Calculated properties

ZnHgSe2 (space group Ima2, #46) | vdW-DF-cx (remark: doubtful: it includes the strain energy of another functional's geometry) | ΔEf: -0.40 eV atom⁻¹
Rh2MnLu (space group Pmmm, #47) | r2SCAN (remark: doubtful: it includes the strain energy of another functional's geometry) | ΔEf: -0.72 eV atom⁻¹
YSiGe (space group P6/mmm, #191) | r²SCAN+SOC | ΔEf: -0.51 eV atom⁻¹
Na4ZnAs2 (space group R-3m) | HSE06 | ΔEf: -0.49 eV atom⁻¹
CoIr2Nb (space group Amm2, #38) | MACE-MPA-0 (machine-learned potential) | ΔEf: -0.42 eV atom⁻¹
Zn2Au4MnLi (space group P4/mmm, #123) | PET-OMat-S (machine-learned potential) (remark: not the ground state) | ΔEf: -0.30 eV atom⁻¹
SnAuPd2 (space group P4/mmm, #123) | RPA@r²SCAN (remark: doubtful: it includes the strain energy of another functional's geometry) | ΔEf: -0.41 eV atom⁻¹
HfWSiGe3 (space group C2, #5) | RPA@r²SCAN | ΔEf: -0.14 eV atom⁻¹
Hg3CdSTe3 (space group Amm2, #38) | optPBE-vdW | ΔEf: -0.17 eV atom⁻¹
MnUSr2O6 (space group Fm-3m, #225) | r2SCAN | ΔEf: -3.07 eV atom⁻¹
Ga2In2P3Sb (space group Cm, #8) | SevenNet-0 (machine-learned potential) | ΔEf: -0.20 eV atom⁻¹
Zr2SnSe6 (space group C2/m) | LDA (remark: doubtful: it includes the strain energy of another functional's geometry) | ΔEf: -0.99 eV atom⁻¹